## splitting of surface-bound CH2CHCC into surface-bound CHCHCC and one hydrogen adatom on the (001) face of beta-Mo2N terminated by molybdenum and nitrogen
optB88-vdW//rev-vdW-DF2 results
remark: not checked against measurements; the program warned about an electronic state
reaction energy (each species adsorbed separately): 0.09 eV

## gas-phase dissociative ionization e⁻ + SeCl(OEt) → SeCl⁺ + OEt + 2 e⁻
ωB97M-V//ωB97X-D3(BJ) results
remark: not checked against measurements; a structure keeps a stray imaginary mode
thermochemical threshold energy at 0 K: 11.59 eV